Computed values

r²SCAN run on Zn3BeTeS3 in Amm2 finished: hole mass (harmonic mean over directions) = 0.360 m_e, median energy of the optical transitions = 6.353 eV